compound & system & method & remark & result \\
\hline
sinoite (Si2N2O) & fluorine–phosphorus defect pair (F_O–P_Si) & HSE06 & some electrons of F_O–P_Si(-4) may be the host's own; F_O–P_Si(-4) may not be converged; some electrons of P_Si(-3) may be the host's own & binding energy (positive if they attract) (Fermi level at the conduction band's bottom) 1.11 eV \\
m-HfO2 & calcium–fluorine defect pair (Ca_Hf–F_O) & HSE06 & the host may rearrange around Ca_Hf–F_O(+1); the host may rearrange around Ca_Hf(0) & binding energy (positive if they attract) (Fermi level at the host's own trapped hole's level) 0.47 eV \\